DFT results

Compound & Space group & Functional & Debye temperature Θ$_D$ from the average sound velocity [K] \\
\hline
MoVZr$_2$ & R$\bar{3}$m & PBEsol & 282.5 \\